Calculated properties

At the DFT-PBE level, InGa5P3As3 (space group P3m1) (at 1.5 GPa) shows a calculated energy gap of 0.6 eV.

According to DFT-PBEsol, Ga4AlN5 (space group R-3m) has a V/N of 9 Å³/atom.